First-principles data

r2SCAN+rVV10 run on Q³ α-cristobalite SiO2(101) surface (4.9 SiOH nm⁻²), band of the bend of OH bonded to B and Hf (mixed with the bend of OH bonded to Hf and Si; the lower in wavenumber of 2 such; one mode per cell) at the reacting site after the step B-O-H* + HfCl4 → B-O-HfCl3* + HCl (earlier: BCl3 binds at O-H and loses Cl as HCl, then H2O replaces the grafted group's Cl with OH, releasing HCl (twice)), 1.6 nm² per periodic cell (remark: not checked against measurements; the product may have lower forms) finished: absolute IR intensity A per cell (E-field perpendicular to the surface) = 26 km/mol